First-principles data

Task: estimate the rev-vdW-DF2 result for the reaction W((CH3)3CN)(N(CH3)2)2* → W(N(CH3)2)2* + (CH3)3CN* on W(110).
Answer: length of the breaking W-N bond in the transition state 2.53 angstrom, absolute value of the transition-state imaginary frequency, frozen slab 139 1/cm, net QTAIM charge on the adsorbate in the transition state -1.21 e and ZPVE correction to the forward barrier height -0.01 eV

Q: What does rev-vdW-DF2 give for the reaction Ru(PhEt)(chd)* → Ru(cyclo[CH2CHCHCHCHCH])(PhEt)* + H* on Ru(0001) precovered with 5.0 H per nm² (1.59 nm² cell, PhEt: ethylbenzene, chd: 1,3-cyclohexadiene) (remark: this method missed its lab check on clean surfaces' barriers; the search may have missed a lower arrangement of the layer)?
A: The barrier height from the adsorbed reactant to the transition state is 1.21 eV and the coverage-induced shift of the transition-state energy from its clean-surface value, both relative to the gas phase is 0.11 eV.

Q: What does r²SCAN+rVV10 give for the removal of one surface atom as AlBr(g) on Br/Al(111) with 14.5 Br atoms nm⁻² adsorbed on the originally clean surface (0.83 nm^2 surface supercell) (remark: not checked against measurements; a rebuilt layer, which a real surface needn't reach; an upper bound)?
A: The removal energy at the easiest site found, with any ligands taken from the surface is 1.79 eV.

Q: What does ωB97X-D3(BJ) give for gaseous IrCp(C4H6)⁻ (doublet, rearranged, anion of: (butadiene)(cyclopentadienyl)iridium) (remark: the ion is at best metastable)?
A: The ZPE is 4.586 eV.

Q: What does ωB97M-V//ωB97X-D3(BJ) give for the gas-phase dissociation TaClBr → TaBr + Cl (remark: not checked against measurements; includes a large, rough spin-orbit shift; a ground state's spin is unsure)?
A: The bond dissociation energy at 0 K is 4.95 eV.

Q: What does r2SCAN meta-GGA give for an O atom (bonded to 1 Ga and 3 Zn; 2.65 Å from the defect) at interstitial H (charge -1; as H on metal; nearest metals Zn at 1.8 Å, In at 1.9 Å, Ga at 2.6 Å, Zn at 2.7 Å and Ga at 3.4 Å) in amorphous InGaZnO4 of low density (5.53 g/cm³) (remark: not checked against measurements; a learned potential made the glass; usually not the lowest form at this charge; without the cell's charged background, about 0.2 eV higher per unit of positive charge; with the core hole its sign may differ)?
A: The initial-state oxygen 1s core-electron binding energy minus its mean value in the film without defects is 0.84 eV and the initial-state O 1s core-level shift (CLS) from the same atom's binding energy in the pristine structure is -0.33 eV.

Task: estimate the r²SCAN + harmonic transition-state theory result for an O vacancy near the interface of amorphous HfO2 on amorphous In2O3 (2.0 Å into the amorphous HfO2 from interface 1, total charge +1, reaction: H in the O vacancy → the vacancy + H on a nearby anion) (remark: one path at one site in one model; the products have a lower arrangement; only H's modes are counted; no tunnelling; not checked against measurements).
Answer: H/D KIE for the reverse step at 125 °C 5.4 and H/D KIE for the reverse step at 400 °C 2.8

Task: estimate the r²SCAN+rVV10//rev-vdW-DF2 result for the reaction Ni(tmeda)Cl* → NiCl* + tmeda* on Al/Ni-terminated NiAl(110) (tmeda: tetramethylethylenediamine) (remark: this method puts whole depositions too far uphill).
Answer: ΔE of reaction with adsorbates at infinite separation 0.41 eV

Task: estimate the r2SCAN meta-GGA result for an O atom (bonded to 1 In, 1 Ga and 2 Zn at 1.84 to 2.28 Å) in In-Ga-Zn oxide (amorphous, 1:1:4 metal atomic ratio) (non-defective cell, melt-quench realization 2) (remark: such values missed their lab check; a learned potential made the glass).
Answer: ¹⁷O quadrupole coupling C_Q (eQV_zz/h) 2.92 MHz and quadrupolar asymmetry parameter η_Q 0.65

Task: estimate the DFT (PBEsol) result for vacancy-assisted diffusion of substitutional As on N sites in rock-salt TiN (path: the lowest for long-range travel) (remark: not checked against measurements).
Answer: migration energy barrier 3.49 eV

Task: estimate the RPBE-D3//r²SCAN+rVV10 result for AlEt3 adsorbed on Si(111), with one CH3 on each top Si atom (coverage 0.87 per nm², intact) (remark: not checked against measurements; counts from the monomer, though the vapour can be largely dimers).
Answer: adsorption energy, negative when adsorption is favourable -0.56 eV

Task: estimate the HISS result for fluorine incorporated in place of oxygen in an amorphous In-Ga-O network (In-to-Ga ratio of 1 to 2) (O site originally coordinated by four Ga atoms at 1.88, 1.94, 2.03 and 2.07 Å) (remark: a learned potential made the glass; not checked against measurements; one site in one model).
Answer: ΔE for filling V_O with ½F2 (q = 0 → +1, E_F = E_CBM, negative if favorable) -4.07 eV and ΔE for filling V_O with ½F2 (q = +2 → +1, E_F = E_CBM, negative if favorable) -4.88 eV

Task: estimate the r²SCAN+rVV10 result for a single MoSe2 layer on BcB sites between two WSe2 layers on AbA sites (stacking notation starts at the bottom, capitals mark anions, common in-plane lattice imposed on the layers) (remark: not checked against measurements).
Answer: charge transfer (CT) in electrons from lower layer 1 to upper layer 2 2.46 ×10¹² cm⁻² and charge transfer (CT) in electrons from lower layer 2 to upper layer 3 -2.46 ×10¹² cm⁻²

Q: What does DFT (PBEsol) give for ZrO2:Ba (Pca2₁, 3.12% cation-site substitution, 1.56% of O sites vacant for charge balance) (single-domain (001) epitaxial film at +3% in-plane biaxial strain, single Zr31BaO63 SQS, 1 ∥ long axis, 3 ∥ polarization defined relative to the fluorite phase) (remark: not checked against measurements)?
A: The d33,f (clamped film, out-of-plane) is -9.14 pm/V.

Task: estimate the HISS result for Be at the C position (BeC) in 4H-SiC (P63mc, No. 186) (C(k) site, total magnetization 3 μ_B (q = +1) and 2 μ_B (q = 0)) (remark: one charge is never the lowest (negative U); the same atoms are lower as another defect; the spin is unsure; such values missed their lab check).
Answer: vertical optical emission energy, conduction band to defect, charge +1 before capture 1.74 eV, optical ionization energy (vertical) for electron detrapping from charge 0 2.75 eV, vertical emission energy for radiative hole capture at charge state 0 0.93 eV and E_abs for hole photoemission to the valence band from q = +1 (vertical) 1.94 eV

Task: estimate the r2SCAN meta-GGA result for Co substituting for Al at the Σ3 (112)[1-10] symmetric tilt grain boundary in CsCl-type RuAl (one solute atom per 0.87 nm²) (remark: not checked against measurements; the host has moments that may be an artifact).
Answer: Rice-Wang change in cleavage work per impurity atom (negative when embrittling), impurity left in place on cleavage 0.12 eV, solute-induced change in work of separation, without solute migration to a more stable surface site 0.02 J/m^2 and surface segregation energy from a substitutional site in bulk RuAl, solute left at its as-cleaved site (negative if bound) -0.06 eV

Q: What does r²SCAN ΔSCF on r²SCAN+rVV10 geometries give for an N atom (in C11H25HfN3; bonded to 2 C and Hf) of reacted HfCp(NMe2)3 (turned into C11H25HfN3 (with H2 from the slab, on O)) on α-quartz SiO2(0001) with a geminal silanol surface concentration of 9.7 × 10¹⁴ cm⁻² (surface coverage 0.70 nm⁻²) (remark: not checked against measurements; other products may be lower)?
A: The N 1s BE shift with respect to N attached to 2 C and one Hf in the free CpHf(NMe2)3 molecule is 0.97 eV, the initial-state contribution to the N 1s core-level shift relative to N bonded to 2 C and Hf in gas-phase HfCp(NMe2)3 is 1.62 eV and the ΔBE_final(N 1s) (screening term, vs N bonded to 2 C and Hf in gas-phase HfCp(NMe2)3) is -0.65 eV.

Task: estimate the r2SCAN meta-GGA result for interstitial Al in Al5W (P6322) (remark: not checked against measurements).
Answer: migration volume along c 4.4 Å3, Vineyard prefactor of the jump rate, c-axis hop 0.74 THz and unstable-mode frequency (magnitude) at the saddle point for diffusion along [001] 1.6 THz

Task: estimate the RPBE//r²SCAN+rVV10 result for the reaction O-H* + SiH2(NHtBu)2 → O-SiH2(NHtBu)* + tBuNH2 (first ligand exchange) on OH-terminated α-Al2O3(0001) with a bridging-OH coverage of 15.3 per nm² (periodic surface cell, 1.37 nm²) (remark: not checked against measurements).
Answer: energy of adsorption before reaction, with negative values for bound states 0.43 eV, E(separated products) − E(separated reactants) -0.01 eV, E_rxn at the most stable site found (separated products vs. separated reactants) -0.31 eV, energy change from separated reactants to products still adsorbed on the surface 0.12 eV and E_des (product) -0.13 eV

Task: estimate the rev-vdW-DF2//r²SCAN+rVV10 result for NiCp2 adsorbed on bare anatase TiO2(101) (coverage 0.86 per nm², intact) (remark: not checked against measurements; the gap nearly closes, so it's sensitive to the cell and method).
Answer: adsorption energy, negative when adsorption is favourable -0.66 eV

Q: What does ωB97M-V//ωB97X-D3(BJ) give for the reaction SiF(OH)⁺(g) → SiF⁺(g) + OH(g) (remark: not checked against measurements)?
A: The dissociation energy at 0 K is 2.80 eV.

Q: What does r2SCAN meta-GGA give for vacancy-trapped oxygen in Hf (P63/mmc, No. 194) (O coordinated by 5 Hf) (remark: rough, from a coarse k-mesh)?
A: The relaxation volume is -5.2 Å3.

Task: estimate the r²SCAN+rVV10 result for a free-standing (-111) slab of monoclinic (P21/c) ZrO2 with 5 cation layers (pristine surfaces, ε_biaxial = +3%) (remark: not checked against measurements).
Answer: average surface M–O_2c bond length 1.99 angstrom, average Bader charge of 2-fold coordinated surface O -1.21 e, average surface M–O_3c bond length 2.20 angstrom, average Bader charge of 3-fold coordinated surface O -1.34 e, average surface M–O_4c bond length 2.24 angstrom and average Bader charge of 4-fold coordinated surface O -1.36 e

Q: What does DFT (PBEsol) give for an orthorhombic Hf0.5Zr0.5O2 MIM capacitor with (111)-oriented TiN electrodes, 5.6 added O atoms per nm² and one Zr replaced by Al (defect density 6.3×10¹³ cm⁻², site with O coordination number 6 in orthorhombic-phase Hf0.5Zr0.5O2, 3.1 Å from the outer plane of the electrode at interface 2) (remark: one site in one model; not checked against measurements)?
A: The formation energy with E_F pinned to the electrode's Fermi level, against fcc Al and hcp Zr is 0.89 eV.

Task: estimate the r2SCAN meta-GGA result for one added water molecule (whole or as two hydroxyls) in amorphous In-Zn oxide (In:Zn = 1:1) (averaged over void-adjacent sites) (remark: a learned potential made the glass; not checked against measurements, and a related check on crystals missed).
Answer: energy of the hydroxyl pair with respect to the undissociated molecule -0.65 eV

Q: What does detailed balance with unit sticking on r²SCAN+rVV10//rev-vdW-DF2 give for cyclo[C(CH2CH3)CH2CH2CH2CH] adsorbed on Si-terminated CoSi2(111) (remark: the same calculation in rev-vdW-DF2 missed its lab check on binding energies)?
A: The log10 of the thermal desorption rate constant k_des in s⁻¹ at 200 °C is 9.4, the log10 of the thermal desorption rate constant k_des in s⁻¹ at 300 °C is 10.6 and the log10 of the thermal desorption rate constant k_des in s⁻¹ at 400 °C is 11.4.

Task: estimate the HSE06 hybrid DFT result for a vacancy–H defect pair (v_N–H_i) in beta-Si3N4 (charge -3, spin 1/2, on the N site with 3 Si at a mean 1.74 Å, about Cs symmetry, nucleus: N with 3 Si at 1.68 to 1.96 Å, 1.96 Å from the atom with the most spin, mean of 2 alike).
Answer: N_p↑ − N_p↓ in the atom's PAW sphere 0.011 electrons

Task: estimate the r2SCAN meta-GGA result for Ge (Fd-3m, No. 227) (pulled along [111] under a steady isostatic pressure of 4 GPa, otherwise free to deform, stress and strain zeroed after pressurization).
Answer: true tensile stress at 1% strain 1.68 GPa, true tensile stress at 2.5% strain 4.19 GPa, true tensile stress at 5% strain 7.93 GPa, true tensile stress at 7.5% strain 11.2 GPa, true tensile stress at 10% strain 14.0 GPa and true tensile stress at 12.5% strain 16.1 GPa

Task: estimate the a collision-limit estimate on r²SCAN-D4//PBE0-D3(BJ) result for the gas-phase reaction SnMe3(NH2) → SnMe2(NH2) + Me (remark: not checked against measurements).
Answer: log₁₀ of the upper-bound high-pressure-limit rate coefficient in s⁻¹ at 200 °C -9.6, log₁₀ of the upper-bound high-pressure-limit rate coefficient in s⁻¹ at 300 °C -4.8 and log₁₀ of the upper-bound high-pressure-limit rate coefficient in s⁻¹ at 400 °C -1.4

Q: What does r²SCAN+rVV10 give for 2,2,6,6-tetramethyl-3,5-heptanedione (enol) adsorbed on bare Mo(110) (1.54 nm² cell)?
A: The change in the surface-normal dipole moment per cell on adsorption, positive if its positive end is on the vacuum side is 0.97 e Å, the work function change upon adsorption is -1.17 eV, the ZPE correction to the adsorption energy is -0.11 eV and the harmonic-limit adsorption entropy at 250 °C, 1 bar is -226 J/(mol K).

Q: What does RPBE on rescaled r²SCAN geometries give for a free-standing 0.22 nm thick (0001) film of Os (P63/mmc) (1 atomic layer, 300 K, current along [1-100]) (remark: not checked against measurements; the relaxation wasn't fully converged; functionals differ widely on its moments)?
A: The Sharvin conductance per unit width is 10.6 G₀/nm, the specific ballistic conductance G_b/A is 3.78 ×10¹⁵ S/m², the per-area ballistic conductance ratio (G/A)/(G/A)_bulk is 3.38, the σ/σ_bulk (same constant τ) is 3.62 and the majority-spin ballistic conductance fraction G_maj/(G_maj + G_min) is 46 %.

Task: estimate the r²SCAN+rVV10 result for the reaction Mg-O + H2O → Mg-OH + H-O of one molecule with one Mg-O bond in CaMgSi2O6 with an amorphous structure (at one 1.91 Å bond picked as typical, with the attacked Mg bonded to 4 O, and the leaving O to 1 Si, 1 Mg and 1 Ca at angles of 98° and 142° to the bond) (remark: a learned potential made the glass; other bonds change too; the attacked bond doesn't fully break).
Answer: change in zero-point energy from the isolated gas molecule and empty glass to the transition state 0.09 eV and ZPE correction to ΔE_rxn (relative to the separated gas molecule and glass) 0.11 eV